| formula | symmetry | method | compression modulus [GPa] |
|---|---|---|---|
| RbPb2Ta3O10 | P4/mmm | r2SCAN+rVV10 | 110 |
| TiTc2Al | Fm-3m | DFT (r2SCAN) | 209 |
| CaWMoO7 | P1 | DFT (r2SCAN) | 50 |
| Hf3Ti | R3m | DFT (r2SCAN) | 108 |
| ReRu4B5 | Amm2 | DFT (r2SCAN) | 331 |
| KTaF6 | Fm-3m | DFT (r2SCAN) | 16 |
| ErAlN2 | R-3m | DFT (r2SCAN) | 213 |
| EuNi4B4 | P42/n | DFT-PBE | 178 |